Calculated properties

bare Ru(0001), etch step CHF3(g) → CHF2 (on 2 Ru) + F (on 1 Ru) (CHF3 breaking its C-F bond), 1.01 nm² cell
functional: r2SCAN+rVV10
remark: its electronic state is in doubt
q_TS(Ru) of the reacting atom (Bader): 0.26 e
q_TS(C) of the reacting atom (Bader): 1.46 e
q_TS(F) of the reacting atom (Bader): -0.66 e